Calculated properties

r2SCAN+rVV10 gives the reaction Si-O + HBr → Si-Br + H-O of one molecule with one Si-O bond in regular-density glassy SiO2 (structure created by bond switching) (attack on the Si of an SiO4 unit at one 1.62 Å bond chosen for a low saddle point, leaving O shared by 2 Si with a bridging angle of 122°) (remark: the glass is a bond-switching model; rough, as the saddle's unstable mode wasn't resolved; the attacked bond doesn't fully break) a ZPE correction to the barrier measured from the separated reactants (free gas and empty glass) of 0.03 eV.